First-principles data

DFT (r2SCAN) run on orthorhombic Au5 H15 K2 Na3 in Fmmm, no. 69 finished: formation energy = -0.18 eV atom⁻¹
DFT (r2SCAN) run on tetragonal La1 O6 Ra2 Ta1 in I4/m, no. 87 finished: formation energy = -3.32 eV atom⁻¹
r2SCAN+rVV10 run on monoclinic Ba1 I4 in P2₁/c, no. 14 finished: formation energy = -1.23 eV atom⁻¹
DFT (r2SCAN) run on tetragonal Ir8 Ni1 Rh1 in P4/m, no. 83 finished: formation energy = 0.01 eV atom⁻¹